Simulation summary

Crystal & System & Functional & Remark & Result \\
\hline
the reaction Mo(CH2CHCH2)Cp(CO)2* → Mo(cyclo[CCHCHCHCH])(CH2CHCH2)(CO)2* + H* on Mo(110) precovered with 9.1 NH per nm² & 1.75 nm² cell & harmonic transition-state theory on RPBE//rev-vdW-DF2 & the layer has a lower arrangement that the search missed; the barrier may be too high, as the path starts above the reactants' lowest state; the layer rearranges into a higher form than its reference, and a lower one may exist; may be too fast, as any rise to the separated fragments isn't counted; the reactant is unbound in this method, so this means little & log10 of the forward rate constant in s⁻¹ (200 °C) -15.6; log10 of the forward rate constant in s⁻¹ (300 °C) -10.6; log10 of the forward rate constant in s⁻¹ (400 °C) -7.0 \\
reaction Co(CH3C(CH2)CH3)(tmeda)Cl* → Co(tmeda)Cl* + CH3C(CH2)CH3* on Al/Co-terminated CoAl(110) & tmeda: tetramethylethylenediamine & harmonic transition-state theory on optB88-vdW//rev-vdW-DF2 & the same calculation in rev-vdW-DF2 missed its lab check on barriers; a bond is so stretched that an adsorbate may be little more than its pieces & log10 of the forward rate constant in s⁻¹ (200 °C) 7.7; log10 of the forward rate constant in s⁻¹ (300 °C) 9.1 \\
reaction Ru(hfac)2(CO)2* + O* → Ru(CF3C(O)CC(CF3)O)(hfac)(CO)2* + OH* on Ru(0001) precovered with 5.0 O per nm² & 1.59 nm² cell, hfac: hexafluoroacetylacetonate & harmonic transition-state theory on optB88-vdW//rev-vdW-DF2 & the same calculation in rev-vdW-DF2 missed its lab check on clean surfaces' barriers; may be too fast, as any rise to the separated fragments isn't counted & log10 of the forward rate constant in s⁻¹ (200 °C, per site at unit coverages) -6.3; log10 of the forward rate constant in s⁻¹ (300 °C, per site at unit coverages) -2.9; log10 of the forward rate constant in s⁻¹ (400 °C, per site at unit coverages) -0.4 \\
*Rh(CH$_2$CHCH$_2$) + *O → *Rh(CH$_2$CHCH) + *OH on Rh(100) & - & harmonic transition-state theory on RPBE//rev-vdW-DF2 & - & log10 of the forward rate constant in s⁻¹ (200 °C, per site at unit coverages) 3.9; log10 of the forward rate constant in s⁻¹ (300 °C, per site at unit coverages) 5.3; log10 of the forward rate constant in s⁻¹ (400 °C, per site at unit coverages) 6.4; log10 of the backward rate constant in s⁻¹ (300 °C, per site at unit coverages) 3.9 \\